crystal; system; functional; remark; binding energy (positive if bound) relative to interstitial H 4.9 Å into the 4H-SiC (Fermi level at the VBM of 4H-SiC) [eV]; binding energy (positive if bound) relative to interstitial H 4.9 Å into the 4H-SiC (Fermi level at mid-gap of 4H-SiC) [eV]; binding energy (positive if bound) relative to interstitial H 4.9 Å into the 4H-SiC (Fermi level at the CBM of 4H-SiC) [eV]
Al on Si's site with added H near the interface of nitrided SiO2 on the polar faces of 4H-SiC; 3.1 Å into the 4H-SiC from interface 1, the Si face, (0001), of 4H-SiC against nitrided SiO2; HSE; "one site in one model; not checked against measurements"; 1.56; 1.76; -0.94